r²SCAN+rVV10 gives the reaction BuPO3H2 → O2P(OH)Bu* + H* (by O-H scission; BuPO3H2 = butylphosphonic acid) on amorphous Ta2O5 with 4.7 OH per nm² (1.27 nm² cell) (remark: one patch of a glass that a learned potential made; the slab has a lower form) a Bader charge on the reacting Ta atom in the transition state of 3.07 e and a Bader charge on the reacting H atom in the transition state of 0.66 e.